DFT results

With DFT (PBEsol), we obtain for tetragonal RbLi₂SbS₄ in I4̄2m, tetragonal an energy of formation of -0.86 eV/atom. With r2SCAN meta-GGA, we obtain for rhombohedral Mn₂Co₃Sb₂ in R3m, rhombohedral an energy of formation of -0.15 eV/atom. Calculations on ScTiNbB6 in P-6m2 with r2SCAN meta-GGA yield an energy of formation of -0.99 eV/atom. With r2SCAN meta-GGA, we obtain for V3TeCl4 in Cm an energy of formation of -1.29 eV/atom. Calculations on tetragonal Fe₂Co₄BeAs in P4/mmm, tetragonal with r2SCAN meta-GGA yield an energy of formation of -0.16 eV/atom. Calculations on orthorhombic Mn₂FeCo₃Si₃ in Amm2, orthorhombic with r2SCAN meta-GGA yield an energy of formation of -0.38 eV/atom. Calculations on rhombohedral GdHCl in R3̄m, rhombohedral with r2SCAN+rVV10 yield an energy of formation of -1.65 eV/atom. With r2SCAN meta-GGA, we obtain for La2Os2Rh3B4 in Fmmm an energy of formation of -0.66 eV/atom.